Calculated properties

Calculations on a neutral molybdenum antisite on the aluminum site (site 4 of 4) in orthorhombic Al4Ag2MoNb (#25) (32-atom simulation cell) with r2SCAN yield a density of states within about 0.4 eV of the Fermi level of 0.590 states/eV per atom.

Calculations on the (0 1 0) facet of monoclinic Ga3Co2La3 (#12) (10.9 Å thick) with r2SCAN yield a density of states within about 0.2 eV of the Fermi level of 0.708 states/eV per atom.

Calculations on the (1 0 0) facet of tetragonal SnNi2Y2 (#127) (10.9 Å thick) with r2SCAN yield a work function of 2.91 eV.

Calculations on rhombohedral SnCdO3 (#161) with MACE-MPA-0 (machine-learned potential) yield a lowest optical phonon at the zone centre (negative if imaginary) of 89.24 cm⁻¹.

With HISS, we obtain for the (10-10) facet of trigonal PdCoSb2 (#164) (10.3 Å thick) a density of states within about 0.2 eV of the Fermi level of 0.307 states/eV per atom.

With HSE06, we obtain for the (1 0 1) facet of tetragonal InCu2Lu2 (#127) (9.8 Å thick) a work function of 3.26 eV.

Calculations on orthorhombic TlCs2Sb (#44) with HSE06 yield an energy of formation of -0.38 eV per atom.

With r2SCAN, we obtain for a neutral Hf vacancy (next to 5 Ge, 5 Hf and 5 Ti) in Hf5Ti5Ge6 (Amm2) (32-atom cell) a density of states within about 0.4 eV of the Fermi level of 0.570 states/eV per atom.

With HISS, we obtain for trigonal Cu2MgCaP2 (#164) a density of states within about 0.4 eV of the Fermi level of 0.019 states/eV per atom.

Calculations on the (1 0 0) facet of monoclinic Nb2SnBaO8 (#12) (9.0 Å thick) with PBEsol yield an ionization potential of 6.03 eV.

With rev-vdW-DF2, we obtain for the (1 0 0) facet of tetragonal SnPd7Ge2 (#139) (6.0 Å thick) a density of states within about 0.2 eV of the Fermi level of 0.355 states/eV per atom.

With r²SCAN+D3(BJ), we obtain for a neutral titanium antisite on the niobium site in trigonal NbTi5C3N3 (#156) (48 atoms per supercell, pure elements as reference) a defect formation energy of -1.32 eV.

Calculations on monoclinic HgCdGeTe4 (#5) with AM05 yield a computed band gap of 0.89 eV.

Calculations on Sn substituting for Bi in La3CoBi (I4/mcm) (1 in 6) with TM yield a density of states within about 0.4 eV of the Fermi level of 0.695 states/eV per atom.

Calculations on monoclinic GaAl3In2P4As2 (#5) with PET-OMAD-S (machine-learned potential) yield a longitudinal speed of sound in a polycrystal of 5.416 km/s, a transverse speed of sound in a polycrystal of 2.933 km/s and an elastic Debye temperature of 343.9 K.

With HSE06, we obtain for a chromium substitutional on vanadium in zircon-type VBiO4 (1/6 substitution) a lattice constant a of 7.311 Å, a lattice constant c of 6.403 Å, a mean distance from the doped site to its 4 nearest neighbours of 1.684 Å and a change in volume per atom of -0.065 %.